Crystal  Space group  Functional  Remark  Energy of mixing from CsSrCl3 and CsSrBr3 in the Cm structure [meV/atom]
CsSrBrCl2  P4mm  DFT-HSE06  doubtful: it includes the strain energy of another functional's geometry  -2.880